Q: What does r2SCAN give for BaHAt (P4/nmm, No. 129)?
A: The mean atomic volume is 31.0 Å^3/atom.